Computed values

| compound | symmetry | case | theory | remark | result |
|---|---|---|---|---|---|
| Li₄Ca₂MgSi₂N₆ | C2/m | Al atom occupying a Mg lattice site (AlMg), in the growth that favours it most | r2SCAN with HSE06 band edges | - | energy of formation for net charge +1 with the electron chemical potential at the VBM -1.00 eV |
| barium yttrium oxide (BaY₂O₄) | Pnma | - | r2SCAN meta-GGA | - | d_NN(Y–O) 2.25 Å; d_NN(Ba–O) 2.71 Å |
| Li5TaO5 | C2/m | Ta vacancy | r2SCAN with HSE06 band edges | further charges may be stable | unpaired electron count at charge 0 1; unpaired electron count at charge -2 1; unpaired electron count at charge -3 0.00; unpaired electron count at charge -4 1; unpaired electron count at charge -5 0.00 |
| ZnMnScS4 | Imma | (011) surface, ending in half a plane of Mn over Zn | r2SCAN meta-GGA | - | work function Φ 4.93 eV |
| C30H28CuN8O6S2 | P-1 | (010) surface, ending in S over H, from the bulk band edges | HSE06 hybrid DFT | - | EA 3.87 eV |
| wurtzite gallium(III) nitride | P6₃mc | Li–Cd defect pair (LiGa–CdGa) | HSE06 hybrid DFT | the host may rearrange around Cd_Ga–Li_Ga(0) | binding energy ((Cd_{Ga}-Li_{Ga})⁰ formed from Cd_{Ga}⁰ + Li_{Ga}⁰, positive means attraction) 1.05 eV |
| beta-bismuth(III) arsenate(110) slab | - | top layer 2 O, then BiAs, from the bulk band edges | r2SCAN meta-GGA | - | VBM depth below vacuum 7.46 eV |
| PbMgGe₂Cl₈ | P1̄ | - | r2SCAN+rVV10 | - | formation enthalpy -1.34 eV atom⁻¹ |
| HfGeO4 | I41/a | interstitial O | r2SCAN with HSE06 band edges | - | unpaired electron count at charge +2 0.00; unpaired electron count at charge +1 1; unpaired electron count at charge 0 0.00; unpaired electron count at charge -2 0.00 |
| Y₄CON₂(001) slab | I4/mmm | top layer Y₂CO, then Y₂N₂ | r2SCAN meta-GGA | - | work function Φ 2.86 eV |
| nickel(II) chromate (NiCrO₄) | Cmcm | (010) surface, top layer 2 O, then Cr | r2SCAN+U | - | energy of occupied surface states above the valence band maximum 0.41 eV; azimuthally averaged tensile surface stress 1.3 N/m |
| tetrapotassium cadmium hexachloride (K₄CdCl₆) | R3̄c | (101̄1) surface, top layer K, then Cl, from the bulk band edges | HSE06 hybrid DFT | - | EA 1.69 eV |
| Y4GeO8 | Pnma | (010) surface, ending in half a plane of O over half a plane of Y, half a plane of Y, half a plane of O and O | r2SCAN meta-GGA | - | Δz of surface O (positive away from the slab center) 0.04 Å |
| K2Ca(SO4)2·H2O | P21/m | (010) surface, ending in K over 2 O, from the bulk band edges | r2SCAN meta-GGA | - | EA -0.49 eV |
| h-BN | P63/mmc | Be on B's site next to a vacancy of B | HSE06 hybrid DFT | Be_B–v_B(-4) may not be converged; Be_B–v_B can rearrange into a lower defect; v_B(-3) may not be converged; v_B can rearrange into a lower defect | binding energy (Fermi energy at the conduction band edge, positive means attraction) -1.49 eV |
| Ag2CdSiTe2Se2 | C2 | P on Si's site | r2SCAN+rVV10 with HSE06 band edges | further charges may be stable | (+1/-1) thermodynamic transition level above the valence band edge 0.88 eV; (+1/-1) thermodynamic transition level below the conduction band edge 0.45 eV |
| corundum (aluminium oxide) | - | C–C defect pair (CO–CO) | HSE06 hybrid DFT | C_O–C_O(-4) may not be converged; a level of C_O–C_O may be missing | binding energy ((C_{O}-C_{O})⁻⁴ formed from C_{O}⁻² + C_{O}⁻², positive means attraction) -0.28 eV |
| germanium(IV) nitride (Ge₃N₄) | P31c | P atom occupying a N lattice site (PN), site 6c at 0.0 0.68 0.04 | HSE06 hybrid DFT | - | (+2/0) thermodynamic transition level above the valence band edge 0.72 eV; (+2/0) thermodynamic transition level below the conduction band edge 3.08 eV |
| Y2Co7 | R-3m | (0001) surface, ending in Co over Y | r2SCAN meta-GGA | - | work function Φ 3.24 eV |
| AgAuZn2 | Fm-3m | (100) surface, ending in half a plane of Zn over AgAu | r2SCAN meta-GGA | - | azimuthally averaged tensile surface stress 1.1 N/m |
| Ba₂Zn(001) slab | I4/mmm | top layer Ba, then Zn | r2SCAN+rVV10 | - | cleavage energy per unit area 41.7 meV Å⁻²; azimuthally averaged tensile surface stress 0.3 N/m |
| TaVO₅ | P2₁/c | neutral Ta vacancy defect (Va_{Ta}), site 4e at 0.06 0.25 0.36, Ta-rich | r2SCAN meta-GGA | - | energy of formation 15.91 eV |
| rhombohedral barium bismuth oxide(0001) slab | R3̄ | top layer a half-occupied layer of Bi, then BaO₃ | r2SCAN meta-GGA | - | E_surf 0.65 J/m² |
| BaFe₂(P₂O₇)₂(001) slab | P1̄ | top layer O, then PO | r2SCAN+U | - | energy of occupied surface states above the valence band maximum 1.02 eV; depth of empty surface states below the conduction band minimum 0.15 eV; azimuthally averaged tensile surface stress 1.1 N/m |
| elemental silicon-I | - | Si–As defect pair (Siᵢ–As_{Si}) | HSE06 hybrid DFT | As_Si–Si_i(0) has rearranged away from the named sites | binding energy (Fermi energy at mid-gap, positive means attraction) 0.28 eV; binding energy (neutral pair from neutral constituents, positive means attraction) 1.02 eV |
| 2H-WSe2 | P63/mmc | vacancy of Se next to a vacancy of W | HSE06 hybrid DFT | - | net spin magnetic moment m_s at defect charge 0 0 μ_B |
| Ta2C | Pnma | (100) surface, ending in Ta over C | r2SCAN meta-GGA | - | work function Φ 3.70 eV |
| Au2NbVS4 | P-6m2 | (0001) surface, ending in Au over S and V | r2SCAN meta-GGA | - | work function Φ 5.65 eV |
| Cu₃AsSe₃S(001) slab | Cm | top layer a half-occupied layer of Cu, then SeS | r2SCAN meta-GGA | - | work function Φ 4.94 eV |
| wurtzite aluminium nitride | P6₃mc | vacancy–O defect pair (VAl–ON) | HSE06 hybrid DFT | v_Al can rearrange into a lower defect | binding energy ((O_{N}-Vac_{Al})⁺¹ formed from O_{N}⁺¹ + Vac_{Al}⁰, positive means attraction) 1.31 eV; binding energy ((O_{N}-Vac_{Al})⁰ formed from O_{N}⁺¹ + Vac_{Al}⁻¹, positive means attraction) 2.15 eV; binding energy ((O_{N}-Vac_{Al})⁻¹ formed from O_{N}⁺¹ + Vac_{Al}⁻², positive means attraction) 2.60 eV; binding energy ((O_{N}-Vac_{Al})⁻² formed from O_{N}⁺¹ + Vac_{Al}⁻³, positive means attraction) 3.03 eV |
| AgPS | Pnma | interstitial H (Hᵢ), in the growth that favours it most | r2SCAN with HSE06 band edges | - | energy of formation for net charge +1 with the electron chemical potential at the VBM 1.09 eV; energy of formation for net charge -1 with the electron chemical potential at the VBM 2.22 eV |
| Ca₂Pd₃Al(101̄1) slab | R3̄m | top layer a half-occupied layer of Pd, then Ca | r2SCAN meta-GGA | - | Δz of surface Pd (positive away from the slab center) -0.22 Å |